Computed values

DFT (PBEsol) predicts that tetragonal HfZrN₂ in P4/mmm has a B0 of 277 GPa.

PET-OMAD-S (machine-learned potential) gives rhombohedral Al₂NP in R3m a B0 of 115 GPa.